We ran PBEsol+DMFT at 600 K with a fixed double counting on YCoNi4 (Pmc21) (double counting: fixed, kelvin: 600) and found that its magnetic ions' share of the states at the poorer edge of the gap by DMFT, taken as 0 if there is no gap or a wide band sets it is 0.0 %. We ran r2SCAN on Mn2RhIr (I4/mmm) and found that its net magnetic moment is 0.0 μB per atom. We ran r2SCAN+D4 on ScAsO3 (R3c) and found that its formation energy is -2.4 eV per atom. We ran r2SCAN+D4 on As6O5Cl8 (P1) and found that its net magnetic moment is 0.0 μB per atom. We ran a study of an altermagnet's splitting in HSE06 (with r2SCAN+U+rVV10's k-mesh correction) on Mn2VF6 (P42/mnm) (remark: from a coarse k-mesh) and found that its mean altermagnetic splitting in HSE06 is 0.009 eV. We ran r2SCAN on KGd4O2N3 (R-3m) (remark: the magnetic order is undecided) and found that its largest atomic moment is 6.92 μB, its magnetisation is 2.05 T and its lead of parallel spins over the best other order is 0.0 meV per magnetic atom. When LiCaAlF6 (lithium calcium hexafluoroaluminate) (P-31c) is calculated with the RPA on formation and cohesion (on PBEsol's orbitals), the formation energy by the RPA is -3.78 eV per atom and the cohesive energy by the RPA is 4.86 eV per atom. We ran r2SCAN+rVV10 on Rb2AgRhCl6 (Fm-3m) and found that its volume is 25 Å³ per atom. When K2CrF6 (potassium hexafluorochromate(IV)) (I4/mmm) is calculated with r2SCAN+rVV10 (remark: the crystal is unstable), the energy to give off F2 is 4.13 eV per molecule. When In2TiBr6 (P4/mnc) is calculated with HSE06, the calculated band gap is 1.7 eV. When W2CoBe2 (Immm) is calculated with r2SCAN, the formation energy is -0.1 eV per atom. When IrBeB (P63mc) is calculated with r2SCAN, the density is 11.78 g/cm³, the cohesive energy is 5.97 eV/atom and the states at Fermi level is 0.25 per eV per atom.